According to MACE-MPA-0 (machine-learned potential), a neutral Si vacancy (next to 3 C) in Si3C (space group R-3m, rhombohedral) (Si-rich case, periodic cell with 32 atoms) has a defect formation energy of 3.3 eV. At the GGA-PBE level, a neutral native Zr interstitial in ZrHfO3S (space group Pmm2, orthorhombic) (24-atom supercell, referenced to the pure elements) (remark: doubtful: it includes the strain energy of another functional's geometry) shows a defect formation energy of 1.1 eV. According to GGA-PBE, a neutral O interstitial in ScGaN2 (space group P3m1) (36-atom cell, from the pure elements) (remark: doubtful: it includes the strain energy of another functional's geometry) has a defect formation energy of 0.1 eV. At the PBE+D3(BJ) level, a neutral W vacancy (site 2 of 4) in W4S5Se3 (space group Pm) (24-atom cell, from the pure elements) shows a defect formation energy of 4.8 eV.